Task: estimate the DFT (LDA) result for C₁₂H₁₆Cl₄N₂O₆Pt [#2] (remark: doubtful).
Answer: hole mass (harmonic mean over directions) 8.751 m_e